InGaZnO4 quenched into the amorphous state at 270 K ps⁻¹, Ga atom (bonded to 4 O; 3.16 Å from the defect) at an O vacancy holding one H (charge -1; as H on metal; the missing O was bonded to 2 In and 1 Zn; nearest metals In at 1.9 Å, In at 2.0 Å, In at 2.6 Å, Ga at 3.2 Å and Ga at 3.3 Å) by HSE06 on r2SCAN geometries (remark: such values missed their lab check; a learned potential made the glass; metals trap two of the electrons, and in HSE06 such forms are almost never as stable as charge +1; includes a lasting rearrangement of the glass) -> ⁷¹Ga QCC (C_Q) -7.9 MHz